First-principles data

## Mn3Ag4O8 (space group R32, #155)
DFT (r2SCAN) results
crystallographic density D_x: 6.86 g cm⁻³
decomposition energy ΔE_d (compound minus competing phases): -29 meV atom⁻¹
E_coh: 4.22 eV per atom

## Mn2Mg (space group P6_3/mmc, #194)
DFT (r2SCAN) results
magnetic moment per atom: 0.00 μB per atom

## Al2SbSe4 (space group P4/nnc)
AMSET without the carriers' screening of phonons (r²SCAN's bands fitted to HSE06's, with spin-orbit coupling) results
polar optical phonon (POP) fraction of intrinsic electron scattering at 900 K: 96 %
thermoelectric power factor (PF) anisotropy ratio, best/worst axis, with electron doping optimised for the best axis (AMSET, T = 900 K): 1.1
(S²σ)_max along the best-performing axis (n-type, T = 900 K, AMSET): 1.5 μW/(cm K²)
electron conductivity σ_n at 900 K (10¹⁹ electrons/cm³, AMSET): 1 S/cm
μ_n from AMSET at 900 K and 10¹⁹ electrons/cm³: 0.0 cm²/Vs

## LiPtPb4 (space group I4/mcm)
DFT (r2SCAN) results
formation enthalpy: -0.23 eV per atom

## ZnCl2 (space group I-42d)
HSE06+D3 results
computed band gap: 5.57 eV

## Ce3Pt3Bi4 (space group I-43d)
DFT (r2SCAN) results
phonon mean free path at which the normalized cumulative κ_L reaches 0.5 (BTE with r2SCAN, T = 300 K): 31.5 nm
4-phonon to total scattering rate ratio for heat-carrying modes (phonon BTE, r2SCAN, 300 K): 6.2 %

## AlZn2CuTe4 (space group I-42m, #121)
r²SCANh results
high-frequency dielectric constant ε_∞: 7.61
lowest optical phonon frequency at Γ: 60 1/cm
highest Γ-point phonon frequency including LO–TO splitting: 322 1/cm

## SnNa4 (space group R-3m, #166)
DFT (r2SCAN) results
formation enthalpy: -0.18 eV per atom
measured: SnNa4 (phase not stated): formation enthalpy -21 kcal/mol (298 K)